With GGA-PBE, we obtain for LuH2Cl in P6/mmm (remark: without LO-TO splitting) a highest-frequency Γ mode without LO–TO splitting of 1381 cm⁻¹.